DFT results

Q: What does DD-PBE0 on HSE06 geometries give for a defect pair of a Hf atom occupying an Al lattice site and a Ti atom occupying an Al lattice site in aluminium nitride (charge +1, spin 1/2, about Cs symmetry, nucleus: Al with 4 N at 1.87 to 1.91 Å, 2.96 Å from the atom with the most spin, mean of 2 alike) (remark: the isotropic part lacks core polarization)?
A: The ²⁷Al isotropic hyperfine coupling constant is 3.62 MHz and the ²⁷Al dipolar hyperfine coupling b (A∥ = a_iso + 2b) is 0.63 MHz.

Task: estimate the r2SCAN on HSE06 geometries result for a Ta atom occupying an Al lattice site in alpha-aluminum(III) oxide (space group R-3c) (charge -3, spin 1/2, about C1 symmetry, nucleus: Al with 3 O at 1.83 to 1.93 Å, 2.54 Å from the atom with the most spin) (remark: this charge is never the stable one; the isotropic part lacks core polarization).
Answer: ²⁷Al isotropic hyperfine coupling constant -27.4 MHz and ²⁷Al dipolar hyperfine coupling b (A∥ = a_iso + 2b) 4.61 MHz